With MS-PBEl, we obtain for CrLiCs2Br6 (P-3m1) (parallel spin configuration) a theoretical electronic band gap of 2.48 eV.
Calculations on scheelite TaGdO4 with r2SCAN yield a theoretical electronic band gap of 4.81 eV.
With r2SCAN, we obtain for PbPd6Sb (C2/m) (P4/mmm ordering) a theoretical electronic band gap of 0.00 eV.
With mBEEF, we obtain for Pd3PtMg2 (Cmmm) (+0.75% equibiaxial strain in (001)) a theoretical electronic band gap of 0.00 eV.
With HSE06+D3, we obtain for CO2 (P42/mnm) (at a pressure of 1 GPa) a theoretical electronic band gap of 8.37 eV.
With HSE06+D3, we obtain for CI3F3Si (C2/m) a theoretical electronic band gap of 4.08 eV.
Calculations on SnTa (F-43m) with LDA yield a theoretical electronic band gap of 0.00 eV.
Calculations on GaCu2AgTe4 (Pmm2) with PBEsol yield a theoretical electronic band gap of 0.00 eV.
Calculations on GaZn5Mn2 (Pbam) with BLYP yield a theoretical electronic band gap of 0.00 eV.
With HSE06+D3, we obtain for C6H9NO4S (P21/c) (at 2 GPa) a theoretical electronic band gap of 4.78 eV.
With HSE06+D3(BJ), we obtain for Cu4HfZrSe6 (Pm) (+1.6% uniaxial strain along [010]) a theoretical electronic band gap of 1.22 eV.
Calculations on BeHgZn3Se5 (C2) (Imm2 order with 40% unlike pairs) with HSE06 yield a theoretical electronic band gap of 1.80 eV.
Calculations on RuTiSi (Pnma) (-1% uniaxial deformation along [010]) with r2SCAN yield a theoretical electronic band gap of 0.00 eV.
With rev-vdW-DF2, we obtain for Mo3VSe8 (P-6m2) a theoretical electronic band gap of 0.00 eV.
With LDA, we obtain for AlGa6AsSb6 (Imm2) (remark: doubtful: the gap is so narrow that the bands may be crossed or inverted) a theoretical electronic band gap of 0.02 eV.
With HLE17, we obtain for C14H14B2N2O12Pt (P-1) (at 6 GPa) a theoretical electronic band gap of 1.85 eV.